Simulation summary

Compound & System & Theory & Remark & Initial-state Zn 1s binding-energy shift (relative to its element's mean in the defect-free film) [eV] & Initial-state Zn 1s binding-energy shift (relative to the same atom without the defect) [eV] \\
\hline
amorphous gallium zinc oxide with an atomic Ga:Zn ratio of 1:1 & Zn atom (bonded to 4 O; 2.72 Å from the defect) at interstitial H (charge -1; as a hydroxyl; nearest metals Zn at 2.6 Å, Ga at 2.6 Å, Zn at 2.7 Å, Zn at 2.8 Å and Ga at 2.9 Å) & DFT-r2SCAN & not checked against measurements; a learned potential made the glass; metals trap two of the electrons; without the cell's charged background, about 0.2 eV higher per unit of positive charge; with the core hole its sign may differ & -0.12 & 0.05 \\